First-principles data

revTPSS run on indium telluride (In2Te3) in No. 11 (remark: doubtful: it includes the strain energy of another functional's geometry) finished: E_form = -0.26 eV atom⁻¹ [measured: In2Te3 (β, F-43m): formation enthalpy = -199 kJ/mol, or -0.412 eV/atom]
r2SCAN run on SrPbWMoO8 in No. 82 finished: E_form = -2.43 eV atom⁻¹
mBEEF run on Pb3S2Cl2 in C2/m finished: E_form = -0.88 eV atom⁻¹
PET-OMat-S (machine-learned potential) run on HgCdSSe in No. 186 finished: E_form = -0.38 eV atom⁻¹
LDA run on chromium germanide (CrGe2) in No. 180 (remark: doubtful: it includes the strain energy of another functional's geometry) finished: E_form = 0.05 eV atom⁻¹
SevenNet-l3i5 (machine-learned potential) run on calcium copper boride (Ca2CuB) in No. 160 finished: E_form = 0.04 eV atom⁻¹
HSE06 run on Sr-La-Mg-Ag compound Sr5LaMg2Ag4 in No. 139 finished: E_form = -0.16 eV atom⁻¹
r2SCAN run on Ti-Co-Al compound TiCo2Al2 in No. 139 (remark: doubtful) finished: E_form = -0.34 eV atom⁻¹
PBEsol run on Mg3Pt2ZnSi2 in P3m1 finished: E_form = -0.59 eV atom⁻¹
PBEsol run on Ca-La-Cd compound CaLa2Cd3 in No. 123 finished: E_form = -0.33 eV atom⁻¹
r2SCAN run on barium oxide (Ba4O3) in No. 215 finished: E_form = -2.27 eV atom⁻¹
PET-OMat-S (machine-learned potential) run on Al5N2Sb3 in No. 44 finished: E_form = -0.32 eV atom⁻¹
LDA run on Mg-Zr-Zn compound MgZrZn in No. 129 (remark: doubtful: it includes the strain energy of another functional's geometry) finished: E_form = -0.12 eV atom⁻¹
mBEEF run on Cd2Hg2SSeTe2 in Amm2 finished: E_form = -0.40 eV atom⁻¹
r2SCAN+SOC run on Hf-Zr-Au compound HfZr3Au2 in No. 99 finished: E_form = -0.49 eV atom⁻¹
PBEsol run on Rh-Cd-Ga compound Rh2CdGa3 in No. 69 finished: E_form = -0.41 eV atom⁻¹